DFT results

LiCrRu2 intermetallic (Fm-3m), (110) face, 6.2 Å film by r2SCAN meta-GGA (remark: doubtful) → density of states within about 0.2 eV of the Fermi energy 1.024 states/eV per atom